KRb4AuO2Te [P4/mmm]
functional: OFR2
energy of mixing from K5AuO2Te and Rb5AuO2Te in the P4/mmm structure: 6.335 meV/atom